First-principles data

formula & system & functional & remark & result \\
\hline
amorphous In-Ga oxide (In:Ga = 3:1) & In atom (bonded to 6 O; 3.90 Å from the defect) at interstitial H (charge +1; as a hydroxyl; nearest metals In at 2.7 Å, In at 2.7 Å, In at 2.8 Å, Ga at 3.1 Å and In at 3.5 Å) & r²SCAN & not checked against measurements; a learned potential made the glass; without the cell's charged background, about 0.2 eV higher per unit of positive charge; with the core hole its sign may differ & initial-state In 1s binding-energy shift (relative to its element's mean in the defect-free film) -0.03 eV; initial-state In 1s binding-energy shift (relative to the same atom without the defect) 0.05 eV \\
one F atom on free-standing graphene with a trivacancy & - & r2SCAN+rVV10 & r2SCAN+rVV10 missed the one such barrier measured & energy relative to the free atom (at the transition state for passing through) -4.85 eV; energy relative to ½ F2 (at the transition state for passing through) -4.01 eV; energy relative to an adatom on the pristine sheet (at the transition state for passing through) -3.34 eV \\